DFT results

Na3FeO2 in Imm2, orthorhombic was studied in DFT-r2SCAN, where its largest atomic moment equals 2.55 μB, its magnetisation equals 0.00 T and its lead of parallel spins over the best other order equals -50.8 meV per magnetic atom.
K2VF4 in I4/mmm, tetragonal was studied in r2SCAN+U, where its largest atomic moment equals 2.24 μB, its magnetisation equals 0.00 T and its lead of parallel spins over the best other order equals -27 meV per magnetic atom.
NaMn2F6 in Pc was studied in r2SCAN+U (remark: the magnetic order is undecided), where its largest atomic moment equals 3.85 μB, its magnetisation equals 0.89 T, its size of the spin polarisation at Fermi level equals 100 % and its lead of parallel spins over the best other order equals 0.4 meV per magnetic atom.
Sr4Cu5O10 in P-1, triclinic was studied in r2SCAN+rVV10, where its largest atomic moment equals 0.62 μB, its magnetisation equals 0.00 T and its lead of parallel spins over the best other order equals -7 meV per magnetic atom.
MnNi in Pnma, orthorhombic was studied in DFT-r2SCAN, where its largest atomic moment equals 3.58 μB, its magnetisation equals 0.00 T, its size of the spin polarisation at Fermi level equals 0.0 % and its lead of parallel spins over the best other order equals -174 meV per magnetic atom.
Cs2CoSiO5 in Aem2, orthorhombic was studied in DFT-r2SCAN, where its largest atomic moment equals 2.73 μB, its magnetisation equals 0.00 T and its lead of parallel spins over the best other order equals -316 meV per magnetic atom.
Within r2SCAN+U, SrFe2O4 in R-3m is found to have a largest atomic moment of 4.01 μB, a magnetisation of 0.00 T and a lead of parallel spins over the best other order of -1 meV per magnetic atom.
Within DFT-r2SCAN, Na3CdNi4O8 in C2/m, monoclinic (remark: the magnetic order is undecided) is found to have a largest atomic moment of 1.54 μB, a magnetisation of 0.01 T, a size of the spin polarisation at Fermi level of 57 % and a lead of parallel spins over the best other order of -2 meV per magnetic atom.